DFT results

Task: estimate the DFT (r2SCAN) result for Mo6NdAs2Te6 (space group R-3, No. 148) (remark: 4f moments left out).
Answer: net spin moment 0.00 μB/atom

Q: What does r²SCAN+rVV10 give for BiKTeS (space group F-43m, No. 216)?
A: The net spin moment is 0.00 μB/atom.

Task: estimate the DFT (r2SCAN) result for NaHfO5As (space group C2/c, No. 15).
Answer: net spin moment 0.00 μB/atom

Q: What does r²SCAN+U give for VTiRhO6 (space group P4_2nm, No. 102)?
A: The net spin moment is 0.00 μB/atom.

Task: estimate the r²SCAN+U result for CuLi3F6 (space group Ia-3, No. 206).
Answer: net spin moment 0.00 μB/atom

Task: estimate the DFT (r2SCAN) result for NH4AgAl2(NH3)F8 (space group P1).
Answer: net spin moment 0.00 μB/atom

Task: estimate the DFT (r2SCAN) result for GdCu18In9Ga8O36 (space group P3m1) (remark: the magnetic order is undecided).
Answer: net spin moment 0.10 μB/atom

Q: What does DFT (r2SCAN) give for RuCuBa2O6 (space group P6_3/mmc, No. 194)?
A: The net spin moment is 0.00 μB/atom.

Q: What does r²SCAN+rVV10 give for In4SbAsP2 (space group C2, No. 5)?
A: The net spin moment is 0.00 μB/atom.

Q: What does r²SCAN+rVV10 give for CuLi2F4 (space group Fd-3m, No. 227) (remark: the magnetic order is undecided)?
A: The net spin moment is 0.00 μB/atom.

Task: estimate the hybrid DFT (HSE06) result for TiGeO4 (space group P3_121, No. 152).
Answer: net spin moment 0.00 μB/atom

Q: What does DFT (PBEsol) give for Ba2Bi (space group I4/mmm)?
A: The net spin moment is 0.00 μB/atom.

Task: estimate the r²SCAN+rVV10 result for Sn2HgCaP2 (space group P-3m1, No. 164).
Answer: net spin moment 0.00 μB/atom

Q: What does DFT (r2SCAN) give for BeCo47Si23B (space group Pm, No. 6) (remark: the magnetic order is undecided)?
A: The net spin moment is 0.48 μB/atom.

Task: estimate the hybrid DFT (HSE06) result for FeMgLaBaO5 (space group P4mm, No. 99).
Answer: net spin moment 0.00 μB/atom

Task: estimate the r²SCAN+rVV10 result for Li2GeSe3 (space group Cmc2_1, No. 36).
Answer: net spin moment 0.00 μB/atom